Q: What does RPBE on r2SCAN+rVV10 geometries give for a short-circuited Pt(111)/wurtzite AlN(0001)/Pt(111) capacitor (8 cation planes thick, fcc Pt strained to fit the film, single domain, with 1/3 F added for each outermost cation at its top interface) (remark: not checked against measurements; an electrode reconstructed; an interface reacted; such voltages were far off in lab checks, mostly with the wrong sign)?
A: The built-in voltage (top electron barrier minus bottom, at zero displacement field) is -0.49 V.

Q: What does PBEsol on r2SCAN+rVV10 geometries give for a Pca2_1 Hf₀.₅Zr₀.₅O₂(111) ferroelectric capacitor with Pt(111) electrodes under short-circuit boundary conditions (6 cation planes thick, ordered alloy, fcc Pt strained to fit the film, abrupt single-domain model, polarization counted from cubic fluorite, with W in place of all the outermost cations and 1 O added for each outermost cation at its top interface) (remark: not checked against measurements; an electrode reconstructed; sensitive to spin; such voltages were far off in lab checks, mostly with the wrong sign)?
A: The built-in voltage (top electron barrier minus bottom, at zero displacement field) is -0.29 V.

Q: What does LDA on r2SCAN+rVV10 geometries give for a wurtzite-phase AlN (0001) layer between two grounded Ru (0001) contacts (8 cation planes thick, hcp Ru strained to fit the film, abrupt single-domain model, with 1/3 N removed for each outermost cation at its top interface) (remark: not checked against measurements; a band edge may be pinned at the Fermi level; such voltages were far off in lab checks, mostly with the wrong sign)?
A: The built-in voltage (top electron barrier minus bottom, at zero displacement field) is -1.58 V.

Task: estimate the r2SCAN+rVV10 result for an MFM capacitor of tetragonal (P4mm) KNbO₃ (001) with its Ru-terminated RuAl(001) top and bottom electrodes shorted (16 cation planes, lower termination NbO₂, upper termination KO, CsCl-structured RuAl electrodes epitaxially strained to the film, no intermixing, single domain) (remark: not checked against measurements; the electrode is strained by up to 5.8%; sensitive to the k-mesh; carriers spilled into the film in r2SCAN+rVV10, so barriers and fields reflect a pinned band edge, not the interface; such voltages were far off in lab checks, mostly with the wrong sign).
Answer: built-in voltage (top electron barrier minus bottom, at zero displacement field) -0.19 V

Task: estimate the PBEsol on r2SCAN+rVV10 geometries result for a shorted capacitor of polar (Pca21) Hf0.5Zr0.5O2 (111) between Ir(111) electrodes (6 cation planes thick, ordered alloy, fcc Ir strained to fit the film, abrupt single-domain model, polarization counted from cubic fluorite, with 1/2 O added for each outermost cation at its top interface) (remark: not checked against measurements; such voltages were far off in lab checks, mostly with the wrong sign).
Answer: built-in voltage (top electron barrier minus bottom, at zero displacement field) 0.47 V

Q: What does RPBE on r2SCAN+rVV10 geometries give for a ferroelectric Pca2_1 Hf₀.₅Zr₀.₅O₂(001) film sandwiched between Ta-terminated TaN(111) electrodes under short-circuit conditions (8 cation planes thick, ordered alloy, rock-salt TaN strained to fit the film, abrupt single-domain model, polarization counted from cubic fluorite, with 1/2 F added for each outermost cation at its top interface) (remark: not checked against measurements; an electrode reconstructed; such voltages were far off in lab checks, mostly with the wrong sign)?
A: The built-in voltage (top electron barrier minus bottom, at zero displacement field) is -0.28 V.

Task: estimate the PBEsol on r2SCAN+rVV10 geometries result for a shorted capacitor of wurtzite Al0.67Sc0.33N (0001) between Ti-ended TiN(111) electrodes (8 cation planes thick, ordered alloy with zigzag chains of the rarer cation, rock-salt TiN strained to fit the film, abrupt single-domain model, with Hf in place of all the outermost cations at its top interface) (remark: not checked against measurements; the electrode is strained by up to 5.6%; such voltages were far off in lab checks, mostly with the wrong sign).
Answer: built-in voltage (top electron barrier minus bottom, at zero displacement field) -0.30 V

Task: estimate the RPBE on r2SCAN+rVV10 geometries result for an MFM capacitor at V = 0 (film: Pca21 Hf₀.₅Zr₀.₅O₂ (001), both electrodes: Mo (110)) (8 cation planes thick, ordered alloy, bcc Mo strained to fit the film, abrupt single-domain model, polarization counted from cubic fluorite, with W in place of all the outermost cations and 1 O added for each outermost cation at its top interface) (remark: not checked against measurements; such voltages were far off in lab checks, mostly with the wrong sign).
Answer: built-in voltage (top electron barrier minus bottom, at zero displacement field) 0.49 V

Q: What does RPBE on r2SCAN+rVV10 geometries give for a short-circuited Mo(110)/wurtzite Al₀.₆₇Sc₀.₃₃N(0001)/Mo(110) capacitor (8 cation planes thick, ordered alloy with zigzag chains of the rarer cation, bcc Mo strained to fit the film, single domain, with Si in place of all the outermost cations at its top interface) (remark: not checked against measurements; an interface reacted; such voltages were far off in lab checks, mostly with the wrong sign)?
A: The built-in voltage (top electron barrier minus bottom, at zero displacement field) is 0.20 V.

Q: What does r2SCAN+rVV10 give for a shorted capacitor of tetragonal (P4mm) PbTiO3 (001) between Co-ended CoAl(001) electrodes (16 cation planes thick, ending in TiO2 below and PbO above, CsCl-type CoAl strained to fit the film, abrupt single-domain model) (remark: not checked against measurements; carriers spilled into the film in r2SCAN+rVV10, so barriers and fields reflect a pinned band edge, not the interface; sensitive to spin; such voltages were far off in lab checks, mostly with the wrong sign)?
A: The built-in voltage (top electron barrier minus bottom, at zero displacement field) is -0.10 V.